{"compound": "trigonal TiMg₂", "space_group": "P3̄m1, trigonal", "method": "optB86b-vdW", "ΔHf [eV atom⁻¹]": 0.17}
{"compound": "orthorhombic CuCr₂As₂", "space_group": "Cmcm, orthorhombic", "method": "r2SCAN+rVV10", "ΔHf [eV atom⁻¹]": -0.27}
{"compound": "monoclinic AlGe₅Bi₂", "space_group": "Pm, monoclinic", "method": "r2SCAN+rVV10", "ΔHf [eV atom⁻¹]": 0.05}
{"compound": "rhombohedral ZnSeF₆", "space_group": "R3̄, rhombohedral", "method": "r2SCAN+rVV10", "ΔHf [eV atom⁻¹]": -2.12}